DFT results

crystal, case, functional, remark, result
pristine (100) surface of TiN, "reaction RuCp2 → C10H9Ru* + H* (by C-H scission, on the surface's metal atoms; RuCp2 = bis(cyclopentadienyl)ruthenium) at a full inhibitor layer of butanethiol (bound by BuSH → C4H9S* + ½ H2; 5.6 per nm²), less one molecule per cell,, surface cell area 1.78 nm²", rev-vdW-DF2//r2SCAN+rVV10, "not checked against measurements; from a constrained structure, not a true saddle; the reference layer relaxed to a lower form", "TS energy relative to separated reactants 3.80 eV; reaction barrier from the adsorbed state 4.27 eV; inhibitor-induced shift in transition-state energy (inhibited minus uninhibited surface, each at its best site) 2.96 eV"
"amorphous Si₃₆N₂₂C₂₈H₅₄ (SiCN:H, [H] = 39 at.%)", "reaction Si-CH3 + HF → Si-F + CH4 of one molecule with one Si-CH3 bond, scission of one 1.85 Å bond chosen for its low-energy product, with 2 N and 2 C around the attacked silicon and 3 H and 1 Si around the leaving carbon, whose other bonds lie 108°, 110° and 114° from it", r2SCAN+rVV10, "barely checked against measurements; the glass is a bond-switching model; probably about 0.2 eV too low, to judge by coupled cluster on molecules; the highest of 2 saddles", TS energy (relative to the isolated molecule and bare glass) 1.69 eV; reaction barrier measured from the molecule's most stable state beside the bond 1.82 eV
a-Si₃N₄ with 4.3 NH₂/nm² and 4.3 NH/nm², "reaction [C2H3O2]* + Ru(EtCp)(dmpd) → dmpd* + [C2H3O2]Ru(EtCp) (Ru(EtCp)(dmpd) = (2,4-dimethylpentadienyl)(ethylcyclopentadienyl)ruthenium) at a full inhibitor layer of acetic acid (bound by AcOH + NH2* → C2H3O2* + NH3; 4.3 per nm²), less one molecule per cell,, surface cell area 1.16 nm²", rev-vdW-DF2//r2SCAN+rVV10, "not checked against measurements; from a constrained structure, not a true saddle; its edge-sharing tetrahedra may be unusually reactive; one patch of a glass that a learned potential made; the slab has a lower form", TS energy relative to separated reactants 4.06 eV; reaction barrier from the adsorbed state 4.97 eV
amorphous HfO2 with 6.7 OH per nm², "reaction Hf(NMe2)4 → HfC8H24N4(H)* (in which the surface's O-H bond parts, with what it took from the surface in brackets; Hf(NMe2)4 = tetrakis(dimethylamido)hafnium) at a full inhibitor layer of butylphosphonic acid (bound by BuPO3H2 + OH* → PC4H10O3* + H2O; 3.3 per nm²), 1.19 nm² cell", optB88-vdW//r2SCAN+rVV10, not checked against measurements; an unconfirmed saddle; one patch of a glass that a learned potential made, "TS energy relative to separated reactants 0.24 eV; reaction barrier from the adsorbed state 1.29 eV; inhibitor-induced shift in transition-state energy (inhibited minus uninhibited surface, each at its best site) 2.51 eV"
bare Mo(110), "reaction HfCl4 → HfCl3* + Cl* at a full inhibitor layer of ethanol (bound by EtOH → C2H5O* + ½ H2; 5.9 per nm²), 1.54 nm² cell", r2SCAN+rVV10, "not checked against measurements; a higher saddle may lie on the way; from a constrained structure, not a true saddle; includes a rearrangement of the surface; the inhibitors move aside, over an unknown barrier; the top may be a constrained point on the way into the layer", "TS energy relative to separated reactants 0.36 eV; inhibitor-induced shift in transition-state energy (inhibited minus uninhibited surface, each at its best site) 3.54 eV"
bare W(110) surface, "reaction HfCl4 → HfCl3* + Cl* at a full inhibitor layer of methanethiol (bound by MeSH → CH3S* + ½ H2; 8.1 per nm²), surface cell area 1.48 nm²", r2SCAN+rVV10, "not checked against measurements; other bonds change too; the inhibitors move aside, over an unknown barrier", "TS energy relative to separated reactants -0.82 eV; inhibitor-induced shift in transition-state energy (inhibited minus uninhibited surface, each at its best site) 2.20 eV"
amorphous SiBCN containing 8 atomic percent hydrogen (modeled as Si₂₈B₂₄N₅₄C₈H₁₀), "reaction B-C + NH3 → B-NH2 + H-C of one molecule with one B-C bond, local geometry of one 1.72 Å bond selected for an energetically low transition state: target B linked to 1 N and 2 C, outgoing C to 4 B with back bonds at 87°, 109° and 119° to the reacting bond", r2SCAN on r2SCAN+rVV10 geometries, "barely checked against measurements; the glass is a bond-switching model; this glass's gap and easiest reactions may be those of defects; probably about 0.2 eV too low, to judge by coupled cluster on molecules", TS energy (relative to the isolated molecule and bare glass) 0.01 eV; reaction barrier measured from the molecule's most stable state beside the bond 1.04 eV
bare Ru(0001) surface, "reaction [C2H5O]* + RuCp2 → C5H5* + [C2H5O]Ru(C5H5) (RuCp2 = bis(cyclopentadienyl)ruthenium) at a full inhibitor layer of ethanol (bound by EtOH → C2H5O* + ½ H2; 5.7 per nm²), surface cell area 1.57 nm²", r2SCAN+rVV10, "not checked against measurements; a lower path may exist; from a constrained structure, not a true saddle", TS energy relative to separated reactants 3.01 eV
amorphous organosilicate dielectric (SiCOH) averaging 0.33 methyl groups per silicon atom (simulated as Si₃₀C₁₀O₅₅H₃₀), "reaction Si-CH3 + NH3 → Si-NH2 + CH4 of one molecule with one Si-CH3 bond, mean value for 3 representative bonds", r2SCAN on r2SCAN+rVV10 geometries, "barely checked against measurements; the glass is a bond-switching model; probably about 0.2 eV too low, to judge by coupled cluster on molecules", TS energy (relative to the isolated molecule and bare glass) 2.31 eV; reaction barrier measured from the molecule's most stable state beside the bond 2.48 eV
"OH-containing amorphous SiO₂ (OH/Si molar ratio 1/6, cell composition Si₃₆O₇₅H₆)", "reaction Si-OH + HCl → Si-Cl + H2O of one molecule with one Si-OH bond, at one Si–O–H site with a 124° angle, chosen for a low-energy product, scissile bond 1.62 Å, 4 O on the attacked Si, 1 H and 1 Si on the leaving O", r2SCAN on r2SCAN+rVV10 geometries, "barely checked against measurements; the glass is a bond-switching model; probably about 0.2 eV too low, to judge by coupled cluster on molecules", TS energy (relative to the isolated molecule and bare glass) 1.07 eV; reaction barrier measured from the molecule's most stable state beside the bond 1.08 eV
amorphous SiO2 with 4.1 OH per nm², "reaction O-H* + Ru(acac)2(CO)2 → O-Ru(acac)(CO)2* + Hacac (Ru(acac)2(CO)2 = bis(acetylacetonato)dicarbonylruthenium) at a full inhibitor layer of acetic acid (bound by AcOH + OH* → C2H3O2* + H2O; 3.4 per nm²), less one molecule per cell,, 1.45 nm² cell", ωB97M-V//r2SCAN+rVV10, not checked against measurements; one patch of a glass that a learned potential made; the slab has a lower form, "TS energy relative to separated reactants 0.25 eV; reaction barrier from the adsorbed state 1.31 eV; inhibitor-induced shift in transition-state energy (inhibited minus uninhibited surface, each at its best site) 0.47 eV; reaction energy before product desorption, relative to the separated reactants -0.60 eV; E(separated products) − E(separated reactants) 0.67 eV"
amorphous TiO2 with 4.1 OH per nm², "reaction O-H* + HfCl4 → O-HfCl3* + HCl at a full inhibitor layer of trimethoxy(propyl)silane (bound by Si(nPr)(OMe)3 + H* → SiC5H13O2* + CH4O; 2.0 per nm²), 1.46 nm² cell", optB88-vdW//r2SCAN+rVV10, "not checked against measurements; from a constrained structure, not a true saddle; one patch of a glass that a learned potential made; the top may be a constrained point on the way into the layer", "TS energy relative to separated reactants -0.59 eV; inhibitor-induced shift in transition-state energy (inhibited minus uninhibited surface, each at its best site) 0.79 eV"